Simulation summary

crystal; case; theory; quadrupole coupling eQVzz/h of ¹¹⁵In [MHz]; field-gradient asymmetry η; net spin on the atom (in its Voronoi cell) [electrons]; net p spin on the atom (in its PAW sphere) [electrons]; net d spin on the atom (in its PAW sphere) [electrons]
bixbyite In2O3; N_i, charge +2, spin 1/2, about C1 symmetry, nucleus: In with 5 O at 2.08 to 2.20 Å, 3.49 Å from the atom with the most spin; hybrid DFT (HSE06); 148; 0.82; 0.002; 0.001; 0.001